When Cu2NiF8 in P21/c is calculated with r2SCAN+U, the atomic volume is 12 Å³ per atom.
We ran r2SCAN meta-GGA on La2CuGa in P4/mmm and found that its calculated band gap is 0.0 eV.
We ran r2SCAN meta-GGA on TlRhPaS3 in Cmcm and found that its occupation n_6s per Tl atom is 1.9, its centroid of the occupied Tl 6s PDOS (EF = 0) is -5.07 eV, its occupation n_6p per Tl atom is 0.9, its occupation n_4d per Rh atom is 8.1, its centroid of the occupied Rh 4d PDOS (EF = 0) is -2.49 eV and its occupation n_6d per Pa atom is 2.9.
We ran r2SCAN meta-GGA on SrCa2Fe6As6 in C2/m and found that its average Sr Bader charge is 1.44 e, its average Ca Bader charge is 1.47 e, its average Fe Bader charge is 0.48 e and its average As Bader charge is -1.21 e.